DFT results

GaAlP2 (space group R3m), neutral Al-on-P antisite (next to 3 Ga and 1 P), 28-atom cell, from the pure elements; DFT-LDA (remark: doubtful: it includes the strain energy of another functional's geometry); formation energy E_f: 1.9 eV
hexagonal TaWS4 (space group #187), P on the S site (P_S) (next to 3 Ta), 1 in 16; PET-OMat-S (machine-learned potential) (remark: doubtful: it includes the strain energy of another functional's geometry); substitutional energy: 1.9 eV
titania(B) (space group #12); DFT (PBE); calculated Eg: 2.7 eV; vs experimental value: band gap = 3.0 eV (TiO2 (B), n-type)
trigonal Nb2CN (space group #156); DFT (PBEsol); density of states within about 0.2 eV of the Fermi energy: 0.698 states/eV per atom; avg. Fermi velocity vF: 3.666 10⁵ m/s
rhombohedral InGaAsSb (space group #160), (11-20) slab, 6.4 Å film; RPBE; electron affinity (EA): 4.4 eV
hexagonal In2GaAlO6 (space group #187), Cd on the In site (Cd_In), 1 in 6; DFT (PBEsol); substitutional energy: 3.0 eV
hexagonal Mn3Ir (space group #194), (0001) slab, 8.1 Å film; DFT (PBE) (remark: doubtful); workfunction: 5.0 eV
ThCr2Si2-type SrCo2P2 (space group I4/mmm); DFT (PBEsol); magnetic moment per atom: 0.1 μB per atom
orthorhombic VPtNi (space group #44), (010) slab, 5.5 Å film; PW91; density of states within about 0.2 eV of the Fermi energy: 1.699 states/eV per atom
orthorhombic TiGeO4 (space group #65), (010) slab, 6.5 Å film; DFT (PBE); surface energy: 0.6 J m-2
monoclinic ordered CoSi0.5Ge0.5 (space group #4); SevenNet-l3i5+D3(BJ) (machine-learned potential); formation energy per atom: -0.5 eV atom⁻¹
In6Al11GaN18 (space group P31m); DFT (PBE); unit-cell parameter a: 5.671 angstrom; c: 16.05 angstrom